Calculated properties

B3LYP-D4/C-PCM run on intermediate that forms as H3PO4 cleaves the Ga–N bond of an aqueous GaCl2(H2O)-NHGa(OH)2(H2O) cluster representing GaN, 3 further explicit waters, etchant at 1 mol/L, a path on which the metal first binds the new group; at this point: with the bond whole and a new group other than water on the metal finished: Ga–N distance to the leaving group = 1.953 Å